Simulation summary

1. Ba₂BiAlS₅ [#62]: r2SCAN+rVV10 bandgap pressure coefficient αP -14.4 meV/GPa, theoretical slope of Eg versus the natural logarithm of volume 0.49 eV, theoretical change in the smallest direct energy gap per unit volumetric strain 0.78 eV, incompressibility K 34.2 GPa
2. PdS₂O₇ [#14]: DFT-r2SCAN bandgap pressure coefficient αP 0.6 meV/GPa, theoretical slope of Eg versus the natural logarithm of volume -0.02 eV, theoretical change in the smallest direct energy gap per unit volumetric strain -0.08 eV, logarithmic volume derivative of the magnetic moment 0.02, incompressibility K 29.9 GPa